Relaxed structures from a DFT study of Ge on Sb's site at the Ga core of the 30° Shockley partial in GaSb (F-43m)

They can include metastable forms and reference structures, such as a clean host or a free molecule. Learned potentials proposed many of the starting structures, and made any amorphous part.

The defect in the dipole's cell (Ga288GeSb287, charge -1), relaxed in r2SCAN:
576
Lattice="23.1983 -21.2788 1.0439 21.9976 21.2788 -0.9209 0 0 17.3492" pbc="T T T"
Sb 13.517 10.184 -0.388
Ga 31.09 11.044 -0.297
Sb 18.609 6.639 -0.197
Sb 26.146 6.623 -0.159
Ga 21.122 7.511 -0.162
Ga 28.65 7.495 -0.203
Sb 28.6 10.148 -0.224
Sb 21.092 10.166 -0.176
Ga 23.601 11.043 -0.169
Ga 16.045 11.057 -0.248
Sb 16.071 13.721 -0.219
Ga 26.099 14.583 -0.163
Sb 23.713 3.085 -0.077
Ga 18.674 3.985 -0.125
Ga 26.209 3.97 -0.1
Sb 23.598 13.7 -0.132
Ga 18.596 14.597 -0.143
Sb 26.123 17.24 -0.084
Sb 18.659 17.255 -0.054
Ga 21.182 18.153 -0.026
Sb 14.019 -0.483 0.149
Ga 16.462 0.45 0.058
Ga 23.83 0.432 0.053
Ga 14.036 -3.147 0.306
Ga 29.065 -3.09 0.264
Sb 31.691 -7.499 0.433
Sb 34.227 -3.871 0.434
Ga 11.611 -6.834 0.505
Ga 34.21 -6.557 0.535
Sb 11.628 -4.219 0.51
Sb 9.084 -7.598 0.645
Ga 6.612 -3.135 0.773
Ga 36.772 -3.023 0.929
Sb 6.651 -0.455 0.934
Ga 4.215 0.48 1.046
Sb 44.596 -0.458 1.181
Ga 42.12 0.448 1.246
Sb 4.566 3.122 1.305
Sb 36.926 -0.378 1.405
Ga 7.121 3.99 1.375
Sb 7.178 6.652 1.478
Ga 37.301 4.071 1.62
Sb 37.319 6.706 1.697
Ga 9.715 7.504 1.691
Sb 12.361 3.046 1.831
Sb 32.348 10.16 1.835
Ga 12.256 11.102 1.753
Sb 34.816 3.252 1.857
Ga 14.867 3.978 1.949
Sb 14.813 6.638 1.862
Sb 29.931 6.643 1.948
Sb 17.314 10.178 1.934
Sb 10.368 -0.676 2.004
Ga 29.957 3.991 2.021
Sb 22.381 6.625 2.016
Ga 17.333 7.519 1.956
Ga 24.886 7.5 2.009
Ga 32.455 7.505 1.956
Sb 24.85 10.154 1.995
Ga 27.353 11.028 1.956
Ga 19.832 11.053 1.99
Sb 19.843 13.711 2.029
Sb 27.337 13.682 1.985
Ga 22.356 14.594 2.048
Sb 32.521 -0.425 2.135
Sb 19.944 3.092 2.067
Sb 27.473 3.091 2.069
Ga 22.448 3.971 2.079
Sb 22.404 17.252 2.136
Ga 24.912 18.149 2.113
Sb 25.134 -0.453 2.212
Ga 20.097 0.443 2.242
Ga 27.626 0.44 2.171
Ga 22.761 -17.266 2.349
Sb 17.61 -0.45 2.288
Ga 12.736 0.438 2.262
Sb 20.258 -18.165 2.382
Sb 22.827 -14.611 2.43
Ga 25.337 -13.725 2.441
Ga 22.824 -6.642 2.44
Sb 22.769 -3.988 2.37
Ga 17.752 -3.104 2.396
Ga 25.271 -3.104 2.374
Ga 17.815 -13.715 2.501
Sb 17.844 -11.064 2.524
Sb 25.365 -11.066 2.473
Ga 20.34 -10.181 2.474
Ga 27.88 -10.184 2.519
Sb 20.324 -7.527 2.457
Sb 27.875 -7.525 2.493
Ga 15.31 -6.667 2.538
Sb 15.272 -4.011 2.483
Sb 30.353 -3.973 2.477
Ga 32.862 -3.041 2.529
Ga 30.391 -6.633 2.575
Ga 10.339 -3.266 2.615
Sb 32.941 -11.094 2.685
Ga 12.842 -10.232 2.677
Sb 12.834 -7.587 2.696
Sb 35.477 -7.497 2.74
Ga 34.804 0.734 2.663
Ga 7.832 -6.721 2.828
Sb 7.844 -4.076 2.887
Ga 38.011 -6.647 2.982
Ga 8.112 0.452 2.994
Sb 38.063 -3.985 3.07
Ga 40.613 -3.122 3.167
Sb 3.051 -0.46 3.22
Ga 0.577 0.455 3.286
Sb 40.883 -0.468 3.399
Ga 38.417 0.408 3.501
Sb 8.432 3.069 3.53
Sb 38.526 3.096 3.732
Ga 10.999 3.887 3.923
Sb 10.995 6.578 3.893
Ga 35.92 7.494 3.856
Ga 33.627 4.344 3.987
Ge 33.588 6.76 3.971
Ga 13.516 7.504 4.005
Sb 13.518 10.183 3.95
Ga 31.115 11.044 4.02
Sb 18.602 6.631 4.142
Ga 28.654 7.499 4.114
Sb 28.613 10.156 4.109
Ga 16.042 11.064 4.091
Sb 16.061 13.731 4.123
Sb 16.152 3.091 4.161
Sb 31.25 3.119 4.16
Ga 18.668 3.975 4.216
Ga 26.21 3.97 4.231
Sb 26.151 6.624 4.173
Ga 21.116 7.508 4.177
Sb 21.092 10.165 4.16
Ga 23.602 11.045 4.167
Sb 23.608 13.704 4.203
Ga 18.587 14.599 4.201
Ga 26.114 14.589 4.172
Sb 26.16 17.251 4.249
Ga 31.285 0.441 4.312
Sb 23.717 3.087 4.257
Sb 18.64 17.257 4.296
Ga 21.16 18.152 4.318
Sb 21.393 -0.452 4.396
Sb 28.817 -0.444 4.393
Ga 16.293 0.446 4.427
Ga 23.88 0.437 4.373
Sb 23.996 -18.16 4.51
Ga 26.518 -17.261 4.526
Ga 21.505 -3.105 4.529
Sb 13.792 -0.477 4.544
Ga 19.01 -17.271 4.57
Sb 19.072 -14.613 4.644
Sb 26.591 -14.603 4.614
Ga 21.571 -13.727 4.607
Sb 21.593 -11.068 4.639
Ga 24.098 -10.183 4.637
Sb 24.086 -7.527 4.618
Ga 19.066 -6.652 4.626
Ga 26.596 -6.646 4.646
Sb 19.015 -3.997 4.561
Sb 26.545 -3.991 4.566
Ga 14.009 -3.127 4.646
Ga 29.052 -3.089 4.608
Ga 29.116 -13.723 4.68
Sb 29.154 -11.058 4.702
Ga 16.577 -10.203 4.701
Sb 16.575 -7.548 4.69
Sb 14.105 -11.135 4.796
Ga 31.68 -10.174 4.825
Sb 31.697 -7.497 4.769
Ga 11.548 -6.656 4.848
Sb 34.246 -3.873 4.767
Ga 34.218 -6.558 4.868
Sb 11.523 -3.984 4.862
Sb 9.076 -7.584 4.978
Ga 6.672 -3.146 5.104
Ga 36.815 -3.068 5.245
Sb 6.918 -0.478 5.211
Ga 34.896 0.726 5.171
Ga 4.418 0.452 5.337
Sb 44.509 -0.458 5.553
Ga 42.03 0.45 5.632
Sb 4.594 3.111 5.631
Sb 37.176 -0.451 5.687
Ga 7.136 3.982 5.693
Sb 7.19 6.647 5.803
Ga 37.328 4.074 5.921
Sb 34.853 3.228 6.042
Sb 37.331 6.709 5.96
Ga 9.722 7.503 6.022
Ga 32.455 7.51 6.01
Ga 12.256 11.104 6.09
Sb 12.321 3.028 6.188
Sb 14.8 6.621 6.205
Sb 32.348 10.163 6.172
Ga 14.848 3.954 6.294
Ga 29.948 3.998 6.29
Sb 29.936 6.65 6.264
Ga 17.323 7.509 6.294
Ga 24.887 7.499 6.338
Sb 17.311 10.17 6.268
Sb 24.85 10.153 6.33
Ga 19.831 11.046 6.326
Ga 27.353 11.023 6.285
Sb 27.332 13.676 6.329
Sb 32.751 -0.367 6.412
Sb 19.95 3.092 6.402
Sb 27.466 3.093 6.406
Ga 22.452 3.971 6.414
Sb 22.382 6.625 6.351
Sb 19.848 13.705 6.361
Ga 22.36 14.592 6.379
Ga 24.921 18.155 6.436
Ga 20.124 0.443 6.538
Ga 27.577 0.441 6.55
Sb 22.414 17.251 6.461
Sb 17.644 -0.455 6.559
Sb 25.099 -0.455 6.577
Sb 20.242 -18.163 6.723
Ga 22.75 -17.265 6.691
Sb 22.765 -3.989 6.713
Ga 17.754 -3.109 6.719
Ga 25.266 -3.106 6.714
Sb 22.821 -14.608 6.769
Ga 17.825 -13.711 6.821
Ga 25.331 -13.717 6.781
Sb 25.366 -11.059 6.81
Ga 20.342 -10.18 6.813
Sb 20.322 -7.526 6.799
Sb 27.885 -7.514 6.829
Ga 22.822 -6.643 6.781
Sb 15.275 -4.015 6.801
Sb 30.377 -3.951 6.807
Ga 12.568 0.422 6.763
Sb 17.846 -11.061 6.859
Ga 12.841 -10.235 6.947
Ga 27.883 -10.175 6.859
Ga 15.316 -6.671 6.859
Ga 30.405 -6.616 6.908
Ga 32.891 -3.002 6.85
Sb 32.943 -11.095 7.02
Sb 12.838 -7.592 6.957
Sb 35.472 -7.496 7.081
Ga 10.308 -3.261 7.141
Ga 7.826 -6.731 7.17
Ga 38.003 -6.644 7.333
Sb 7.82 -4.09 7.261
Sb 38.045 -3.98 7.437
Ga 40.59 -3.112 7.519
Sb 3.107 -0.452 7.48
Ga 7.939 0.478 7.5
Ga 0.631 0.456 7.562
Sb 10.291 -0.668 7.753
Sb 40.765 -0.449 7.795
Ga 38.277 0.489 7.939
Sb 8.393 3.092 7.886
Sb 38.503 3.146 8.081
Sb 10.984 6.585 8.235
Ga 36.101 7.547 8.169
Ga 10.976 3.898 8.273
Ga 33.653 4.021 8.284
Sb 33.61 6.674 8.258
Ga 13.51 7.505 8.343
Sb 13.517 10.183 8.287
Ga 31.092 11.042 8.34
Ga 28.653 7.494 8.431
Sb 28.602 10.147 8.445
Ga 16.045 11.056 8.426
Sb 16.171 3.088 8.497
Sb 31.182 3.129 8.475
Ga 18.674 3.985 8.549
Sb 18.609 6.639 8.478
Sb 26.148 6.624 8.506
Ga 21.122 7.511 8.513
Sb 21.092 10.166 8.499
Ga 23.601 11.043 8.503
Sb 16.071 13.721 8.455
Sb 23.597 13.7 8.542
Ga 18.596 14.596 8.531
Ga 26.099 14.583 8.509
Ga 31.408 0.489 8.553
Sb 23.714 3.085 8.597
Ga 26.209 3.972 8.567
Sb 26.123 17.24 8.59
Sb 18.66 17.255 8.619
Ga 21.183 18.153 8.648
Sb 21.341 -0.45 8.747
Sb 28.915 -0.441 8.689
Ga 16.462 0.45 8.733
Ga 23.831 0.433 8.726
Sb 24.009 -18.161 8.837
Sb 14.019 -0.483 8.824
Ga 19.01 -17.268 8.915
Ga 26.529 -17.263 8.851
Sb 26.597 -14.606 8.941
Ga 21.567 -13.726 8.945
Sb 19.001 -3.99 8.901
Sb 26.554 -3.984 8.901
Ga 21.495 -3.103 8.867
Ga 29.065 -3.09 8.938
Sb 19.064 -14.61 8.977
Ga 29.123 -13.733 9.01
Sb 21.597 -11.068 8.976
Sb 29.155 -11.066 9.037
Ga 16.582 -10.193 9.036
Ga 24.102 -10.181 8.976
Sb 16.563 -7.539 9.03
Sb 24.093 -7.524 8.955
Ga 19.056 -6.646 8.966
Ga 26.604 -6.641 8.981
Ga 14.036 -3.147 8.979
Sb 14.089 -11.076 9.123
Sb 31.691 -7.499 9.107
Sb 34.227 -3.873 9.107
Ga 31.679 -10.177 9.161
Ga 11.611 -6.834 9.173
Ga 34.21 -6.558 9.209
Sb 11.628 -4.219 9.184
Sb 9.084 -7.599 9.31
Ga 6.611 -3.134 9.448
Ga 36.774 -3.032 9.604
Sb 6.651 -0.454 9.61
Ga 4.215 0.48 9.721
Sb 44.597 -0.458 9.856
Ga 42.121 0.447 9.919
Sb 4.566 3.122 9.98
Ga 7.121 3.99 10.05
Sb 36.934 -0.388 10.079
Sb 7.178 6.652 10.153
Ga 37.314 4.055 10.296
Sb 37.347 6.693 10.329
Ga 9.715 7.503 10.366
Ga 12.256 11.101 10.428
Sb 12.36 3.046 10.506
Sb 34.828 3.222 10.494
Sb 14.813 6.638 10.537
Ga 32.376 7.553 10.45
Sb 32.344 10.194 10.496
Ga 14.867 3.978 10.623
Sb 29.896 6.634 10.607
Ga 17.333 7.519 10.632
Sb 17.314 10.178 10.609
Ga 27.352 11.029 10.621
Sb 10.368 -0.676 10.68
Sb 19.945 3.093 10.742
Sb 27.47 3.09 10.74
Ga 29.958 3.979 10.674
Sb 22.383 6.625 10.689
Ga 24.89 7.5 10.676
Sb 24.85 10.154 10.668
Ga 19.832 11.052 10.665
Sb 19.844 13.711 10.704
Sb 27.338 13.682 10.658
Ga 22.356 14.594 10.722
Sb 32.519 -0.431 10.805
Ga 27.626 0.437 10.842
Ga 22.449 3.971 10.752
Sb 22.404 17.252 10.811
Ga 24.912 18.149 10.787
Sb 25.133 -0.453 10.886
Ga 12.736 0.437 10.937
Ga 20.097 0.443 10.916
Ga 22.762 -17.266 11.022
Sb 22.769 -3.987 11.044
Ga 25.271 -3.104 11.048
Sb 17.61 -0.45 10.963
Sb 20.26 -18.166 11.054
Sb 22.826 -14.611 11.102
Ga 25.337 -13.725 11.115
Sb 25.365 -11.067 11.147
Ga 20.344 -10.18 11.147
Sb 20.326 -7.525 11.13
Ga 22.826 -6.642 11.114
Ga 17.752 -3.104 11.07
Ga 17.84 -13.713 11.167
Sb 17.847 -11.062 11.194
Ga 27.88 -10.185 11.194
Sb 27.875 -7.526 11.167
Ga 15.312 -6.666 11.21
Ga 30.391 -6.635 11.249
Sb 15.272 -4.01 11.157
Sb 30.352 -3.976 11.151
Ga 32.862 -3.047 11.203
Ga 12.852 -10.232 11.329
Ga 10.339 -3.267 11.29
Ga 34.81 0.712 11.335
Sb 32.94 -11.095 11.359
Sb 12.835 -7.587 11.367
Sb 35.477 -7.498 11.414
Ga 7.834 -6.725 11.496
Sb 7.845 -4.079 11.56
Ga 38.011 -6.651 11.657
Sb 38.065 -3.99 11.745
Ga 8.112 0.452 11.669
Ga 40.615 -3.125 11.842
Sb 3.051 -0.46 11.894
Ga 0.578 0.455 11.96
Sb 40.889 -0.471 12.074
Ga 38.422 0.396 12.176
Sb 8.432 3.069 12.204
Sb 38.537 3.086 12.407
Ga 36.111 7.552 12.522
Ga 10.998 3.886 12.598
Sb 10.995 6.577 12.568
Sb 13.518 10.183 12.625
Ga 33.633 4.171 12.661
Sb 33.588 6.778 12.652
Ga 13.516 7.504 12.679
Ga 31.103 11.044 12.694
Sb 16.152 3.091 12.836
Sb 31.212 3.095 12.833
Sb 18.604 6.631 12.817
Sb 26.15 6.624 12.846
Ga 28.648 7.51 12.786
Sb 21.092 10.165 12.835
Sb 28.605 10.162 12.783
Ga 23.603 11.045 12.841
Ga 16.042 11.064 12.766
Sb 16.061 13.73 12.799
Ga 26.115 14.588 12.846
Sb 23.718 3.088 12.932
Ga 18.668 3.975 12.89
Ga 26.212 3.969 12.905
Ga 21.119 7.507 12.851
Sb 23.609 13.704 12.877
Ga 18.587 14.597 12.876
Sb 26.161 17.25 12.924
Ga 23.881 0.437 13.048
Ga 31.28 0.415 12.986
Sb 18.64 17.255 12.972
Ga 21.161 18.152 12.994
Sb 28.809 -0.452 13.067
Sb 21.395 -0.45 13.071
Ga 16.294 0.445 13.102
Sb 23.997 -18.16 13.185
Ga 19.019 -17.273 13.244
Ga 26.518 -17.261 13.201
Sb 19.017 -3.993 13.236
Sb 26.543 -3.994 13.241
Ga 21.508 -3.102 13.203
Sb 13.793 -0.477 13.219
Sb 19.078 -14.615 13.318
Sb 26.59 -14.604 13.288
Ga 21.576 -13.726 13.282
Sb 21.594 -11.068 13.313
Ga 24.099 -10.184 13.312
Sb 24.086 -7.528 13.293
Ga 19.072 -6.647 13.301
Ga 26.596 -6.649 13.32
Ga 14.009 -3.128 13.32
Ga 29.05 -3.096 13.282
Ga 29.115 -13.723 13.355
Sb 29.154 -11.059 13.377
Ga 16.601 -10.187 13.376
Sb 16.58 -7.537 13.365
Sb 31.697 -7.498 13.443
Sb 34.246 -3.875 13.442
Sb 14.116 -11.092 13.47
Ga 31.68 -10.175 13.5
Ga 11.55 -6.66 13.522
Ga 34.219 -6.56 13.543
Sb 11.524 -3.987 13.536
Sb 9.076 -7.584 13.652
Ga 6.673 -3.15 13.778
Ga 34.9 0.706 13.847
Ga 36.817 -3.075 13.919
Sb 6.918 -0.481 13.886
Ga 4.418 0.451 14.012
Sb 44.51 -0.458 14.228
Ga 42.031 0.449 14.309
Sb 4.594 3.11 14.306
Sb 37.183 -0.459 14.363
Ga 7.136 3.982 14.368
Sb 7.189 6.647 14.478
Ga 37.342 4.06 14.593
Sb 37.358 6.696 14.672
Ga 9.722 7.503 14.696
Sb 34.873 3.2 14.755
Ga 12.256 11.104 14.765
Sb 12.321 3.027 14.863
Sb 14.8 6.621 14.88
Ga 32.368 7.564 14.874
Sb 17.311 10.17 14.943
Sb 32.342 10.203 14.863
Ga 14.848 3.954 14.968
Ga 29.948 3.984 14.986
Sb 22.386 6.625 15.026
Sb 29.888 6.638 14.954
Ga 17.324 7.508 14.968
Ga 24.892 7.498 15.018
Sb 24.849 10.152 15.006
Ga 19.831 11.046 15.001
Ga 27.35 11.025 14.967
Sb 19.848 13.705 15.036
Sb 27.331 13.676 15.004
Sb 32.749 -0.372 15.089
Sb 19.951 3.093 15.077
Sb 27.462 3.09 15.084
Ga 22.453 3.971 15.09
Ga 22.36 14.592 15.054
Sb 22.414 17.251 15.136
Ga 24.922 18.154 15.111
Sb 17.644 -0.455 15.234
Ga 20.124 0.443 15.213
Ga 27.576 0.437 15.227
Sb 25.097 -0.456 15.252
Sb 20.244 -18.164 15.4
Ga 22.752 -17.265 15.366
Sb 22.82 -14.608 15.446
Sb 22.765 -3.989 15.388
Ga 17.755 -3.108 15.394
Ga 25.266 -3.107 15.39
Ga 12.568 0.421 15.438
Ga 17.848 -13.71 15.503
Ga 25.33 -13.717 15.456
Sb 17.849 -11.059 15.538
Sb 25.365 -11.059 15.485
Ga 20.345 -10.179 15.489
Ga 27.882 -10.176 15.534
Sb 20.323 -7.525 15.475
Sb 27.885 -7.515 15.504
Ga 15.318 -6.67 15.537
Ga 22.823 -6.643 15.456
Sb 15.275 -4.015 15.477
Sb 30.376 -3.954 15.482
Ga 32.891 -3.007 15.526
Ga 12.852 -10.234 15.644
Sb 12.839 -7.591 15.635
Ga 30.404 -6.619 15.582
Sb 32.943 -11.095 15.695
Sb 35.472 -7.496 15.756
Ga 7.827 -6.736 15.849
Ga 10.309 -3.263 15.815
Sb 7.821 -4.093 15.936
Ga 38.003 -6.644 16.009
Sb 38.044 -3.98 16.115
Ga 40.589 -3.112 16.194
Sb 3.107 -0.453 16.155
Ga 0.631 0.456 16.238
Ga 7.939 0.478 16.174
Sb 10.291 -0.669 16.426
Sb 40.765 -0.449 16.471
Ga 38.278 0.489 16.618
Sb 8.393 3.091 16.561
Sb 38.505 3.146 16.764
Ga 10.976 3.898 16.947
Sb 10.984 6.585 16.909
Ga 36.101 7.546 16.87
Ga 33.654 4.022 16.984
Sb 33.612 6.675 17.019
Ga 13.51 7.506 17.017
Ga 31.408 0.489 17.232
Sb 16.171 3.088 17.171
Sb 31.184 3.129 17.168
Sb 21.34 -0.451 17.422
Sb 28.915 -0.441 17.365
Sb 24.009 -18.161 17.514
Ga 26.529 -17.263 17.525
Ga 21.494 -3.103 17.543
Ga 19.011 -17.267 17.591
Sb 26.597 -14.606 17.616
Ga 21.567 -13.726 17.625
Sb 24.093 -7.524 17.63
Ga 19.056 -6.646 17.641
Sb 19.001 -3.99 17.576
Sb 26.554 -3.984 17.576
Sb 19.064 -14.61 17.667
Ga 29.123 -13.733 17.685
Sb 21.597 -11.068 17.653
Sb 29.156 -11.066 17.712
Ga 16.582 -10.194 17.717
Ga 24.102 -10.181 17.651
Sb 16.563 -7.539 17.707
Ga 26.604 -6.641 17.656
Sb 14.089 -11.077 17.817
Ga 31.679 -10.177 17.836
